We ran GGA-PBEsol on v_O (q = 0) (next to 2 Nb and 1 V) in orthorhombic NbVO4 (#51) (24-atom host supercell, chemical potentials taken from the elemental phases) and found that its defect formation enthalpy ΔHf is 5.2 eV.
We ran r²SCAN on V_S (q = 0) (site 3 of 3) in rhombohedral Cd6S5Se (#146) (24-atom host supercell, chemical potentials taken from the elemental phases) and found that its defect formation enthalpy ΔHf is 3.2 eV.